Computed values

A two-dimensional structure of monoclinic AsS2 [C2] (3 layers thick) was studied in HISS, where its electron band mass equals 0.71 m_e.
Within r²SCAN+D3(BJ)-ATM+SOC, orthorhombic Al9Pd2Sr3 [Immm] is found to have a density of states N(E) averaged over approximately E_F ± 0.4 eV of 0.363 states/eV per atom.
Neutral H at an interstitial site (H_i) in cubic Ta4LaO12 [Im-3m] (calculated in a cell of 34 atoms) was studied in DFT (PBEsol), where its density of states N(E) averaged over approximately E_F ± 0.4 eV equals 0.378 states/eV per atom.
Within HSE06 hybrid DFT, neutral Si on the Sn site (Si_Sn) (next to 3 C and 1 Si) in trigonal Sn2Si9C [P3m1] (36-atom cell, μ_i = μ_i(pure element)) (remark: doubtful: it includes the strain energy of another functional's geometry) is found to have a ΔE_f of 0.19 eV.
Within SOGGA11, a Co substitutional on Ru (Co_Ru) in tetragonal AlNiRuNb [I-4m2] (1 out of 8) (remark: doubtful: it includes the strain energy of another functional's geometry) is found to have a substitutional energy of 0.46 eV.
Within DFT (PBEsol), a neutral Ag vacancy (V_Ag) in triclinic Ag2Au5 [P-1] (calculated in a cell of 28 atoms) is found to have a density of states N(E) averaged over approximately E_F ± 0.4 eV of 0.284 states/eV per atom.
A neutral Sr vacancy (V_Sr) in tetragonal Cu3SrO4 [P4/mmm] (calculated in a cell of 32 atoms) was studied in DFT (PBEsol), where its mean radial shift ⟨Δr⟩ of the defect's first neighbours (negative if inward) equals 0.124 angstrom and its maximum host-atom displacement Δr_max equals 0.168 angstrom.
tetragonal CoRhSr2Si2 [P-4m2] was studied in r²SCAN+rVV10, where its density of states N(E) averaged over approximately E_F ± 0.4 eV equals 0.500 states/eV per atom.
Within r²SCAN+rVV10, the (11-20) surface of CsAuF6 [R-3m] (12.1 Å film) is found to have a VBM depth below vacuum of 9.14 eV.
rhombohedral Ag3Rb2CsAsP [R3m] was studied in TM, where its heat of formation equals -0.32 eV per atom.
Within r2SCAN meta-GGA, a Cr substitutional on Fe (Cr_Fe) (next to 3 Co, 10 Fe and 1 Ge) in rhombohedral CoFe6Ge [R-3m] (1 out of 24) is found to have a unit-cell edge length a of 4.060 angstrom, a cell length c of 19.95 angstrom, an average bond length at the dopant site (14 nearest neighbors) of 2.657 angstrom and a volume change per atom of 0.266 %.
Within r²SCAN+rVV10, a Ga substitutional on Cu (Ga_Cu) in 3R-CuYO2 (1 out of 13) is found to have a substitutional energy of 0.02 eV.
Within TASK, neutral O at an interstitial site (O_i) in hexagonal CrN2 [P63/mmc] (calculated in a cell of 54 atoms) is found to have a calculated widest band gap in the vicinity of the Fermi level of 0.447 eV and a calculated energy gap between occupied and unoccupied states of 0.447 eV.
Within DFT (PBEsol), BaMgBi2O5 [Immm] is found to have a hole effective mass (harmonic mean over directions) of 0.850 m_e and a maximum zone-centre vibrational frequency of the computational cell of 767.6 cm⁻¹.
Zn substituting for Ge in Hf2Ti2GeSi7 [C2] (1 in 4) was studied in DFT (PBEsol), where its density of states N(E) averaged over approximately E_F ± 0.4 eV equals 0.376 states/eV per atom.
The (110) surface of ZrNiBi [F-43m] (8.8 Å film) was studied in HSE06 hybrid DFT (remark: doubtful: it includes the strain energy of another functional's geometry), where its surface energy σ equals 0.98 J/m².
Within DFT (PBEsol), a neutral Sb self-interstitial (Sb_i) in hexagonal Nb4GeC2Sb [P-6m2] (calculated in a cell of 32 atoms) is found to have a density of states N(E) averaged over approximately E_F ± 0.4 eV of 0.474 states/eV per atom.
Within DFT (PBEsol), a neutral N interstitial in C14 Laves phase Na2Ba [P63/mmc] (36-atom cell) is found to have a density of states N(E) averaged over approximately E_F ± 0.4 eV of 0.791 states/eV per atom.
A Rh substitutional on Mg (Rh_Mg) in tetragonal MgGeP2 [I-42d] (1 out of 8) was studied in HSE06 hybrid DFT, where its substitutional energy equals 1.25 eV.
Within r2SCAN meta-GGA, monoclinic Al2MgSeS3 [Cm] is found to have an electron band mass of 0.40 m_e.
Neutral Te on the Se site (Te_Se) (site 2 of 4) in monoclinic SnPb6Se4Te3 [Cm] (42-atom cell, μ_i = μ_i(pure element)) was studied in HSE06 hybrid DFT (remark: doubtful: it includes the strain energy of another functional's geometry), where its ΔE_f equals 0.41 eV.
Within r²SCAN+SOC, neutral H at an interstitial site (H_i) in orthorhombic MoNbTa2B4 [Amm2] (calculated in a cell of 24 atoms) is found to have a density of states N(E) averaged over approximately E_F ± 0.4 eV of 0.306 states/eV per atom.
Within HSE06 hybrid DFT, the (10-10) facet of hexagonal Ga3FeMg2 [P63/mmc] (4.5 Å thin film) (remark: doubtful) is found to have a work function φ of 3.98 eV.
Within HSE06 hybrid DFT, a neutral Te vacancy (V_Te) (next to 3 Cd and 3 Pb) in monoclinic CdPb4STe4 [C2/m] (30-atom cell, μ_i = μ_i(pure element)) (remark: doubtful: it includes the strain energy of another functional's geometry) is found to have a ΔE_f of 2.08 eV.